At the rev-vdW-DF2//r2SCAN+rVV10 level, the reaction Zn* + SiF4(g) → [1 Si in Zn's place, with 2 F adsorbed]* + ZnF2(g) at a top Zn atom (originally bonded to 3 O) on clean w-ZnO(10-10) (surface unit cell of 1.34 nm²) (remark: not checked against measurements) shows a conversion reaction energy of 0.54 eV.

At the r2SCAN+rVV10 level, the reaction Ti* + 2 Ga(CH3)3(g) → [2 Ga in Ti's place, with 2 CH3 adsorbed]* + Ti(CH3)4(g) at a top Ti atom (originally bonded to 5 O) on adsorbate-free rutile-type TiO2(110) (surface unit cell of 1.15 nm²) (remark: not checked against measurements; a state may be metastable; sensitive to the slab's thickness; the new atom lies far from the old one's site) shows a conversion reaction energy of 1.69 eV.

According to ωB97M-V//r2SCAN+rVV10, the reaction Mg* + BCl3(g) → [1 B in Mg's place, with 1 Cl adsorbed]* + MgCl2(g) at a top Mg atom (originally bonded to 5 O) on bare MgO(100) (1.41 nm² cell) (remark: not checked against measurements) has a conversion reaction energy of 0.64 eV.

At the rev-vdW-DF2//r2SCAN+rVV10 level, the reaction Zr* + NbF5(g) → [1 Nb in Zr's place, with 1 F adsorbed]* + ZrF4(g) at a top Zr atom (originally bonded to 6 O) on bare monoclinic ZrO2(-111) (1.33 nm² cell) (remark: not checked against measurements) shows a conversion reaction energy of -0.73 eV.

According to r2SCAN+rVV10, the reaction Co* + TiCl4(g) → [1 Ti in Co's place, with 2 Cl adsorbed]* + CoCl2(g) at a top Co atom (originally bonded to 5 O) on clean CoO(100) (surface unit cell of 1.42 nm²) (remark: not checked against measurements; a structure isn't fully relaxed) has a conversion reaction energy of -1.12 eV.

At the r2SCAN+rVV10 level, the reaction Hf* + 2 Zn(CH3)2(g) → [2 Zn in Hf's place]* + Hf(CH3)4(g) at a top Hf atom (originally bonded to 6 O) on clean monoclinic HfO2(-111) surface (surface unit cell of 1.31 nm²) (remark: not checked against measurements) shows a conversion reaction energy of 4.65 eV.

According to HSE06-D3(BJ)//r2SCAN+rVV10, the reaction La* + SiCl4(g) → [1 Si in La's place, with 1 Cl adsorbed]* + LaCl3(g) at a top La atom (originally bonded to 6 O) on bare hexagonal La2O3(0001) (1.20 nm² cell) (remark: not checked against measurements) has a conversion reaction energy of -1.34 eV.

At the HSE06-D3(BJ)//r2SCAN+rVV10 level, the reaction Cu* + WCl6(g) → [1 W in Cu's place, with 5 Cl adsorbed]* + CuCl(g) at a top Cu atom (originally bonded to 1 O) on clean Cu2O(111) (surface unit cell of 1.24 nm²) (remark: not checked against measurements; a state may be metastable; its electronic state is in doubt; the new atom lies far from the old one's site) shows a conversion reaction energy of -4.39 eV.

At the ωB97M-V//r2SCAN+rVV10 level, the reaction In* + HfCl4(g) → [1 Hf in In's place, with 1 Cl adsorbed]* + InCl3(g) at a top In atom (originally bonded to 5 O) on clean bixbyite In2O3(111) (surface unit cell of 1.78 nm²) (remark: not checked against measurements) shows a conversion reaction energy of -2.41 eV.

At the ωB97M-V//r2SCAN+rVV10 level, the reaction Sn* + MoF6(g) → [1 Mo in Sn's place, with 2 F adsorbed]* + SnF4(g) at a top Sn atom (originally bonded to 5 O) on adsorbate-free rutile-type SnO2(110) (surface unit cell of 1.29 nm²) (remark: not checked against measurements; sensitive to the slab's thickness) shows a conversion reaction energy of -0.78 eV.

According to HSE06-D3(BJ)//r2SCAN+rVV10, the reaction Fe* + Al(CH3)3(g) → [1 Al in Fe's place]* + Fe(CH3)3(g) at a top Fe atom (originally bonded to 5 O) on bare α-Fe2O3(01-12) (1.35 nm² cell) (remark: not checked against measurements) has a conversion reaction energy of -0.44 eV.

At the RPBE//r2SCAN+rVV10 level, the reaction Y* + SiF4(g) → [1 Si in Y's place, with 1 F adsorbed]* + YF3(g) at a top Y atom (originally bonded to 5 O) on clean bixbyite Y2O3(111) (surface unit cell of 1.94 nm²) (remark: not checked against measurements) shows a conversion reaction energy of 0.05 eV.

At the HSE06-D3(BJ)//r2SCAN+rVV10 level, the reaction Ni* + Ga(CH3)3(g) → [1 Ga in Ni's place, with 1 CH3 adsorbed]* + Ni(CH3)2(g) at a top Ni atom (originally bonded to 5 O) on clean NiO(100) (surface unit cell of 1.38 nm²) (remark: not checked against measurements; another spin state is close in energy) shows a conversion reaction energy of 1.46 eV.

At the RPBE//r2SCAN+rVV10 level, the reaction Cr* + SiCl4(g) → [1 Si in Cr's place, with 1 Cl adsorbed]* + CrCl3(g) at a top Cr atom (originally bonded to 5 O) on clean Cr2O3(01-12) (surface unit cell of 1.32 nm²) (remark: not checked against measurements) shows a conversion reaction energy of 0.32 eV.

At the ωB97M-V//r2SCAN+rVV10 level, the reaction Mn* + BCl3(g) → [1 B in Mn's place, with 1 Cl adsorbed]* + MnCl2(g) at a top Mn atom (originally bonded to 5 O) on clean MnO(100) (surface unit cell of 1.35 nm²) (remark: not checked against measurements) shows a conversion reaction energy of -0.79 eV.

According to ωB97M-V//r2SCAN+rVV10, the reaction Al* + TaF5(g) → [1 Ta in Al's place, with 2 F adsorbed]* + AlF3(g) at a top Al atom (originally bonded to 3 O) on bare alpha-Al2O3(0001) (surface unit cell of 1.37 nm²) (remark: not checked against measurements) has a conversion reaction energy of -1.64 eV.